First-principles data

B20 RuGe in P213, +0.5% uniaxial strain along [110] by GGA-PBEsol -> energy relative to the unstrained cell 0.266 meV/atom, uniaxial stress, positive in tension 1.209 GPa
ordered In0.4Al0.6N in R-3m, uniaxially strained by +1% along [11-20] by GGA-PBEsol -> energy relative to the unstrained cell 1.053 meV/atom, uniaxial stress, positive in tension 3.500 GPa
Hg5Se4Te in R3m, +1.2% uniaxial strain along [0001] by DFT-LDA -> energy relative to the unstrained cell 0.668 meV/atom, uniaxial stress, positive in tension 0.608 GPa
CaHgO2 in R-3m, uniaxially strained by +3% along [11-20] by r²SCAN -> energy relative to the unstrained cell 3.395 meV/atom, uniaxial stress, positive in tension 2.209 GPa
CuLaMgP2 in P3m1, biaxial ε_∥ = -0.8%, (11-20) plane by PBEsol+D3(BJ) -> energy relative to the unstrained cell 1.418 meV/atom, mean in-plane stress, positive in tension -1.462 GPa
AlAs2Ga5P4 in P3m1, uniaxially strained by +1% along [11-20] by GFN1-xTB (tight binding) -> energy relative to the unstrained cell 0.485 meV/atom, uniaxial stress, positive in tension 0.658 GPa
O4Pb3 in Pbam, +4.5% strain along [010], no Poisson relaxation by GGA-PBEsol -> energy relative to the unstrained cell 8.156 meV/atom, uniaxial stress, positive in tension 3.205 GPa
TeZn in P6422, uniaxially strained by -2.4% along [1-100] by r²SCAN -> energy relative to the unstrained cell 3.658 meV/atom, uniaxial stress, positive in tension -1.861 GPa
ordered Zr0.5Ti0.5Te2 in P2/m, -3% strain along [001], no Poisson relaxation by optB88-vdW -> energy relative to the unstrained cell 7.036 meV/atom, uniaxial stress, positive in tension -2.592 GPa
GaAl2P2As in I-4m2, +1.5% biaxial strain in the (001) plane by PET-OMAD-S (machine-learned potential) -> energy relative to the unstrained cell 3.207 meV/atom, mean in-plane stress, positive in tension 1.599 GPa
ClPo in C2/m, biaxial ε_∥ = +1.5%, (001) plane by r2SCAN+D3(BJ) -> energy relative to the unstrained cell 2.506 meV/atom, mean in-plane stress, positive in tension 0.814 GPa
ReB2-type B2Ru, +2% strain along [0001], no Poisson relaxation by r2SCAN+SOC -> energy relative to the unstrained cell 9.107 meV/atom, uniaxial stress, positive in tension 16.21 GPa
AlCo5Ta2 in C222, +2.4% strain along [100], no Poisson relaxation by EAM (force field) -> energy relative to the unstrained cell 7.487 meV/atom, uniaxial stress, positive in tension 7.415 GPa
Al2In2P3Sb in R3m, biaxial ε_∥ = +1%, (11-20) plane by PET-OMat-S (machine-learned potential) -> energy relative to the unstrained cell 1.832 meV/atom, mean in-plane stress, positive in tension 1.154 GPa
Pb3Se4Sn in R-3m, biaxial ε_∥ = -1%, (0001) plane by r²SCAN -> energy relative to the unstrained cell 1.397 meV/atom, mean in-plane stress, positive in tension -0.776 GPa
PtS3TeZr in P3m1, biaxially strained by +1% in the (0001) plane, cell otherwise fixed by rVV10 -> energy relative to the unstrained cell 2.132 meV/atom, mean in-plane stress, positive in tension 1.496 GPa
Ca4N2ClI in P-6m2, -3% uniaxial strain along [11-20] by GGA-PBEsol -> energy relative to the unstrained cell 6.855 meV/atom, uniaxial stress, positive in tension -3.700 GPa
BCu2GaS4 in I-4, +4.5% strain along [100], no Poisson relaxation by PET-OMAD-S+D3(BJ) (machine-learned potential) -> energy relative to the unstrained cell 13.72 meV/atom, uniaxial stress, positive in tension 6.189 GPa
AsAuCs2 in Cmcm, biaxial ε_∥ = -0.75%, (001) plane by DFT-LDA (remark: doubtful: it relaxed to a cell whose proportions differ from the given one's by over 8%) -> energy relative to the unstrained cell 0.644 meV/atom, mean in-plane stress, positive in tension -0.440 GPa
HfRuI6 in P-31m, +1.5% biaxial strain in the (0001) plane, other dimensions held by r2SCAN+D3(BJ) -> energy relative to the unstrained cell 1.194 meV/atom, mean in-plane stress, positive in tension 0.319 GPa
Ag2BGaO4 in I-4, biaxial ε_∥ = -0.75%, (001) plane by GGA-PBEsol -> energy relative to the unstrained cell 0.490 meV/atom, mean in-plane stress, positive in tension -0.952 GPa
AlIn4P2Sb3 in Cm, biaxial ε_∥ = +1%, (001) plane by r2SCAN+D4 -> energy relative to the unstrained cell 1.540 meV/atom, mean in-plane stress, positive in tension 0.826 GPa
CuH6IrK2 in P-3m1, biaxial ε_∥ = +1%, (0001) plane by GGA-PBEsol -> energy relative to the unstrained cell 0.280 meV/atom, mean in-plane stress, positive in tension 0.523 GPa
CuAu-ordered GaAlAs2 in P-4m2, -2.25% biaxial strain in the (100) plane by PET-OMat-S (machine-learned potential) -> energy relative to the unstrained cell 10.30 meV/atom, mean in-plane stress, positive in tension -3.159 GPa
GaAlB2N4 in R3m, +1% biaxial strain in the (0001) plane by BLYP -> energy relative to the unstrained cell 2.521 meV/atom, mean in-plane stress, positive in tension 4.749 GPa
Cd2Si2PSbAs2 in C2, +2% uniaxial strain along [010] by r²SCAN -> energy relative to the unstrained cell 2.032 meV/atom, uniaxial stress, positive in tension 1.338 GPa
InPdPtSc in F-43m, biaxial ε_∥ = -1.2%, (111) plane by MACE-MPA-0 (machine-learned potential) -> energy relative to the unstrained cell 3.876 meV/atom, mean in-plane stress, positive in tension -2.953 GPa
Al2As3Ga2Sb in Pmm2, biaxial ε_∥ = +0.75%, (001) plane by DFT-LDA -> energy relative to the unstrained cell 0.847 meV/atom, mean in-plane stress, positive in tension 0.786 GPa
CdZnSSe in R3m, -3% uniaxial strain along [0001] by r²SCAN -> energy relative to the unstrained cell 6.225 meV/atom, uniaxial stress, positive in tension -2.661 GPa
Al2CsRbS4 in C2, uniaxially strained by -3% along [010] by GGA-PBEsol -> energy relative to the unstrained cell 1.628 meV/atom, uniaxial stress, positive in tension -0.606 GPa
tetragonal HfO2, +4.5% strain along [001], no Poisson relaxation by MACE-MPA-0 (machine-learned potential) -> energy relative to the unstrained cell 15.57 meV/atom, uniaxial stress, positive in tension 8.979 GPa
CuGe2La2Pd in P-6m2, +2.4% strain along [1-100], no Poisson relaxation by SevenNet-0 (machine-learned potential) -> energy relative to the unstrained cell 4.780 meV/atom, uniaxial stress, positive in tension 2.766 GPa